Computed values

Within r²SCAN + T-matrix and Boltzmann transport, Zn in an interstitial position in diamond-cubic Ge in Fd-3m, no. 227 (charge state q = 0) (remark: this method missed its lab check; sensitive to a small gap between the defect's levels) is found to have a phononic thermal conductivity at 300 K with 1 × 10¹⁷ defects per cubic centimeter of 60.3 W/m·K, a lattice thermal conductivity at 300 K for a defect concentration of 1 × 10¹⁸ cm⁻³ of 59.4 W/m·K, a kL (300 K, defect conc. 1e19 cm⁻³) of 53.5 W/m·K, a lattice thermal conductivity (LTC) with 1 × 10^20 defects/cm^3 at T = 300 K of 36.1 W/m·K and a lattice thermal conductivity at 300 K for a defect concentration of 1 × 10²¹ cm⁻³ of 15.5 W/m·K.
CaGa in Cmcm, no. 63 (crystal structure from r2SCAN, cell edges a, c, b in order of increasing length) was studied in r²SCAN + Boltzmann transport with a constant mean free path (remark: this method missed its lab check; the lattice has imaginary phonons at 295 K in one or more functionals; so anisotropic that a polycrystal's value can lie far from the mean), where its low-field Hall coefficient R0 for H ∥ a at T = 295 K equals 16.4 ×10⁻¹⁰ m³/C, its ordinary RH (B ∥ b, B → 0, 295 K) equals -1.03 ×10⁻¹⁰ m³/C, its ordinary Hall resistivity per unit field ρH/B at 295 K for weak B along c (negative for electron-like conduction) equals -1.30 ×10⁻¹⁰ m³/C and its orientationally averaged weak-field ordinary Hall coefficient at 295 K equals 4.70 ×10⁻¹⁰ m³/C.
interstitial O₂ in a-InGaZnO with In:Ga:Zn = 3:2:1 (charge -1, as a superoxide ion, with O bonded to In at 2.31 Å, and O bonded to Ga at 2.16 Å, In at 2.47 Å) was studied in r²SCAN (remark: a learned potential made the glass), where its interatomic distance in the O–O bond equals 1.322 Å, its highest defect-mode frequency in the harmonic, fixed-host approximation equals 1163 cm^-1 and its mean atoms-in-molecules (AIM) charge of that oxygen equals -0.42 e.
An O atom (bonded to 3 In at 2.09 to 2.14 Å) in amorphous indium gallium zinc oxide with an atomic ratio of In:Ga:Zn = 2:1:1 (pristine structure from quench run 3) was studied in r²SCAN (remark: such values missed their lab check; a learned potential made the glass), where its nuclear quadrupole coupling constant C_Q of ¹⁷O equals 3.64 MHz and its ηQ equals 0.43.
Within RPBE//rev-vdW-DF2, the dissociation of BHOC(CF₃)(CHC(CF₃)(O))* into hfac* and BH* on the Rh(211) surface (hfac: hexafluoroacetylacetonate) (remark: not checked against measurements) is found to have a reaction energy relative to isolated adsorbed species, without coadsorbate interactions of 0.21 eV.
gaseous GaBr3(OMe2) (name: tribromo(dimethyl ether)gallium) was studied in ωB97M-V without VV10//ωB97X-D3(BJ), where its μ equals 5.57 D.
Within HSE06 on r²SCAN geometries, ZnO (space group P63mc) doped with 2.6×10²¹ cm⁻³ La (6.25% of the Zn sublattice) (periodic dopants in charge state q = 0, undoped lattice parameters from r2SCAN, w/o SOC) (remark: not checked against measurements) is found to have a doped-to-undoped band velocity ratio at the Fermi surface, corrected for supercell band folding of 1.03, an unfolded spectral weight at the Fermi level of 86 %, a La-projected weight of the band at EF of 4.0 % and a host band weight on the substitution site before doping (at the Fermi surface) of 2.7 %.
The reaction O-Zr(NMe2)3* + H → O-Zr(NMe2)2(NMeCH2)* + H2 (hydrogen abstraction by a radical; following O-H* + Zr(NMe2)4 → O-Zr(NMe2)3* + HNMe2; the grafted Zr is bonded to one O and one OH of the surface) on α-cristobalite SiO₂(101) surface with a single-silanol density of 4.9 nm⁻² (1.63 nm² slab cell) was studied in ωB97M-V//r²SCAN+rVV10 (remark: not checked against measurements; no saddle was found), where its ΔE‡_overall, largest rise from any state to a subsequent one, desorption step included equals 0.19 eV.
Within r²SCAN+rVV10, the reaction AsH3(g) + H* → AsH2* + H2(g) (exchange with a surface group; the two bonds swap partners) at a surface Si atom at a step's edge on H-terminated Si(001)-(2×1) with nonrebonded SB steps (4.73 nm² slab cell) is found to have a new As-Si bond length in the product of 2.40 Å.
CO on an otherwise clean W(110) surface (associative (non-dissociative) adsorption at 0.88 nm⁻²) was studied in RPA@PBEsol//r²SCAN+rVV10 (remark: not checked against measurements; the RPA's k-mesh may be too coarse), where its adsorption energy E_ads (negative = exothermic) equals -1.48 eV.
rutile-phase TiO₂ containing 1 Mg and 2 Ta in place of Ti atoms per 16 formula units (lowest-energy arrangement identified, zero stress, space group Cm (No. 8), axes of the ideal rutile cell with a ≤ b) was studied in GGA-PBEsol (remark: not checked against measurements; the rutile cell can't hold a distortion that may lower it), where its length of lattice vector a equals 4.622 Å, its b-axis lattice constant equals 4.622 Å, its unit-cell edge length c equals 2.964 Å, its Vf.u. equals 31.65 Å3 and its largest absolute difference between a cell angle and 90° equals 0.1 °.
Within HSE06 on r²SCAN geometries, a Ga atom (bonded to 4 O; 3.95 Å from the defect) at interstitial H (charge -1; as H on metal; nearest metals Ga at 1.7 Å, Ga at 1.8 Å, Ga at 2.5 Å, In at 2.8 Å and Ga at 3.2 Å) in amorphous InGaZnO₄ cooled from the melt at 270 K/ps (remark: such values missed their lab check; a learned potential made the glass; usually not the lowest form at this charge; includes a lasting rearrangement of the glass) is found to have a ⁷¹Ga QCC (C_Q) of 21.6 MHz.
Within rev-vdW-DF2, the dissociation of Al(N(CH₃)₂)2Cl* into Al(N(CH₃)₂)2* and Cl* on Al/Ir-terminated IrAl(110) (remark: this method missed its lab check) is found to have an Ea from the adsorbed reactant of 0.68 eV and an energy of the activated complex relative to the reactant in the gas phase of -2.30 eV.
Within GGA-PBEsol, interstitial He (Heᵢ) diffusion in alpha-Al (path: the lowest for long-range travel) (remark: a rival form or path lies close; this method missed its lab check) is found to have a migration barrier at a hydrostatic volumetric strain of -1.5% of 0.176 eV, a migration barrier at a hydrostatic volumetric strain of +1.5% of 0.138 eV, a minimum hopping barrier among orientations at ε = -1% under uniaxial stress σ ∥ [100] of 0.159 eV and a minimum hopping barrier among orientations at ε = +1% under uniaxial stress σ ∥ [100] of 0.151 eV.
Within transition-state theory on r²SCAN+rVV10, butanal adsorbed on clean (110) surface of molybdenum (surface cell area 1.12 nm², p = 10 Pa) is found to have a log10 of the equilibrium fractional coverage by the intact molecule at 250 °C, ignoring reactions of 0.0.
A complex of a P atom occupying a Si lattice site and a B atom occupying a Ge lattice site in zinc-blende Si₀.₅Ge₀.₅ (atomically ordered alloy, global-minimum geometry for each charge state q) was studied in HSE06 (remark: not checked against measurements), where its defect relaxation volume for q = 0 equals -24.1 Å3, its strain derivative of the formation energy in charge state 0 under tensile biaxial strain in the (001) plane equals 166 meV/% and its dE_f/dε (uniaxial stress ∥ [110], tensile ε > 0, q = 0) equals 80 meV/%.
Within scalar-relativistic r²SCAN, an isolated neutral Zn–Hf atom pair (lowest electronic state found, classical scattering, repulsive part of the potential, vs. center-of-mass energy) (remark: not checked against measurements) is found to have a transport cross section at 100 eV of 4.32 Å², a transport cross section at 300 eV of 2.76 Å², a transport cross section at 1000 eV of 1.59 Å² and a transport cross section at 3000 eV of 0.897 Å².
A surface O atom (bonded to H and 2 Hf; 0.3 Å below the adsorbate-free surface's top heavy atom) beside intact adsorbed aniline on hydroxylated (-111) surface of monoclinic HfO₂ with 2.3 terminal and 2.3 bridging OH groups per nm² (surface coverage 0.76 nm⁻²) was studied in r²SCAN on r²SCAN+rVV10 geometries, where its Bader charge on O in the ground state equals -1.30 e and its QTAIM charge of O in the presence of the core hole, including the hole's charge equals -0.89 e.
Within r²SCAN, magnesium at the commensurate interface between Cu(111) and the Ta-terminated (0001) surface of trigonal Ta₂N (most open Cu site substituted (one solute per 0.72 nm²), 13:9 commensurate cells, misorientation 13.9°, Ta₂N strains -1.2% and -1.2%) (remark: not checked against measurements; an idealized interface, with no sites tried inside the Ta2N) is found to have an energy change on moving the solute from a substitutional site in bulk Cu to the segregation site of 0.17 eV.
A B atom (in C2H6B; bonded to 2 C, and to 3 Ir of the surface) of reacted BMe3 (split into C2H6B (on Ir) and CH3 (on Ir)) on pristine iridium (111) substrate (surface coverage 0.98 nm⁻²) was studied in PBEsol ΔSCF on r²SCAN+rVV10 geometries (remark: not checked against measurements; other products may be lower), where its core-level B 1s binding-energy shift (relative to B bonded to 3 C in gaseous BMe3, after adding the adsorbate-free surface's work function) equals -1.79 eV.
Ordered Ga-for-Al substitution (1 per 2 Al sites) in AlN in P6₃mc, no. 186 (B4 parent lattice, cell formula AlGaN₂, cell symmetry P3m1, total charge 0, complete (0001) planes of Ga, [0001] tensile test under uniaxial stress conditions) was studied in r²SCAN, where its ΔV/V0 at 15% tensile strain equals 12.3 %, its ΔV/V0 at 16.2% tensile strain equals 13.6 % and its ΔV/V0 at 17.5% tensile strain equals 15.2 %.
The removal of one surface atom as H2O(g) on originally adsorbate-free (101) facet of anatase TiO₂ after an uptake of 5.2 HBr per nm² (lateral cell area of 1.16 nm²) was studied in HSE06//r²SCAN+rVV10 (remark: not checked against measurements; an upper bound), where its removal energy of the most easily removed site found, with surface species providing any ligands equals 1.40 eV.
An O atom (bonded to 1 In and 2 Ga; 3.13 Å from the defect) at an O vacancy holding two H (charge +2; as one H on metal and a hydroxyl; the missing O was bonded to 3 Ga; nearest metals Ga at 1.8 Å, Ga at 2.4 Å, Ga at 2.8 Å, Ga at 2.9 Å and Ga at 3.1 Å) in amorphous indium gallium zinc oxide with an atomic ratio of In:Ga:Zn = 1:4:1 was studied in r²SCAN (remark: not checked against measurements; a learned potential made the glass; without the cell's charged background, about 0.2 eV higher per unit of positive charge; with the core hole its sign may differ), where its initial-state oxygen 1s core-electron binding energy minus its mean value in the film without defects equals 0.13 eV and its defect-induced initial-state shift in the O 1s binding energy of the same atom equals -0.17 eV.
Within r²SCAN with HSE06 band edges, a Si atom occupying an O lattice site in ζ-Nb₂O₅ (8f position, 2-fold Nb coordination at mean distance 1.94 Å, μi set to the elemental phases) (remark: a lower state may be missing; an unsure finite-size correction; not checked against measurements) is found to have a formation energy (EF = Eg/2) of -4.03 eV and a most stable charge state with the Fermi level at midgap of 6 e.